According to r2SCAN+rVV10, a surface O atom (bonded to 2 Zr; accepting an H bond from N; 0.4 Å below the adsorbate-free surface's top heavy atom) beside reacted HfCp(NMe2)3 (turned into C11H24HfN3 (with H from the slab, on O)) on hydroxyl-covered monoclinic ZrO2(-111) with a bridging OH density of 4.5 × 10¹⁴ cm⁻² (surface concentration Γ = 0.75 nm⁻²) (remark: other products may be lower) has a shortest O-Zr bond distance of 1.99 Å, a largest bond length d(O–Zr) of 2.04 Å and a length of the hydrogen bond accepted from nitrogen, measured between H and the acceptor of 1.65 Å.